Calculated properties

* ZrB$_{2}$ (zirconium boride) (P6/mmm), Ag dissolved, rich limits from the elemental reference phases or the onset of spontaneous vacancy formation, neglecting secondary compound phases: optB86b-vdW on r2SCAN geometries (remark: the same calculation in r2SCAN missed its lab check; may not be converged with the cell's size; this route is in doubt) equilibrium activation energy for diffusion by the Zr vacancy mechanism, relative to its most stable site (Zr-rich limit) 11.94 eV, equilibrium E$_{a}$ for Zr-vacancy-assisted diffusion from the ground-state site, B-rich 6.86 eV
* ZrN (Fm-3m), dissolved Y, rich limits set by the pure elements or spontaneous vacancies, ignoring other compounds: DFT (r2SCAN) (remark: this method missed its lab check) equilibrium activation energy for diffusion by the Zr vacancy mechanism, relative to its most stable site (Zr-rich limit) 6.57 eV, equilibrium E$_{a}$ for Zr-vacancy-assisted diffusion from the ground-state site, N-rich 4.35 eV
* ZrSi2 (Cmcm), dissolved Y, rich limits set by the pure elements or spontaneous vacancies, ignoring other compounds: DFT (r2SCAN) (remark: this method missed its lab check) equilibrium activation energy for diffusion by the Zr vacancy mechanism, relative to its most stable site (Zr-rich limit) 8.15 eV, equilibrium E$_{a}$ for Zr-vacancy-assisted diffusion from the ground-state site, Si-rich 6.56 eV